free-standing (01-11) film of 6 cation layers cut from hexagonal (P-3m1) La2O3, indexed on a 3.9 × 3.9 × 6.1 Å cell, 2×1 cell, with 3 HCl taken up on each face per 55 Å² cell | r2SCAN+rVV10 (remark: not checked against measurements) | tensile (+) or compressive (−) surface stress along the cell's 7.86 Å axis: -0.56 N/m | surface stress component perpendicular to the 7.86 Å axis (positive in tension): -1.35 N/m | shear surface stress along the 7.86 Å cell edge (absolute value): 0.07 N/m